Calculated properties

amorphous Si₃N₄ with 4.3 NH₂ and 4.3 NH per 100 Å² of surface, reaction N-H* + hexyne → N-(hexyne·H)* (hexyne = 3-hexyne), 1.16 nm² surface unit cell | r²SCAN+rVV10 (remark: its edge-sharing tetrahedra may be unusually reactive; one patch of a glass that a learned potential made; the slab has a lower form) | d_H-C (new bond, product state): 1.09 Å | d_C-N (new bond, product state): 1.40 Å
amorphous SiO₂ with a methylated surface, used as a model of SiOCH, having 2.8 Si-CH₃ and 1.4 OH per square nanometer, reaction O-H* + Ru(dmbd)(CO)3 → O-Ru(CO)3(dmbd·H)* (Ru(dmbd)(CO)3 = tricarbonyl(2,3-dimethylbutadiene)ruthenium), 1.45 nm² surface unit cell | r²SCAN+rVV10 (remark: one patch of a glass that a learned potential made; the slab may have a lower form) | d_H-C (new bond, product state): 1.08 Å | d_Ru-O (new bond, product state): 2.06 Å